Simulation summary

K3VSe4 (I-43m, #217) by r2SCAN meta-GGA -> volume 31 Å³/atom
TaPd (Pmma, #51) by DFT (PBEsol) -> volume 16 Å³/atom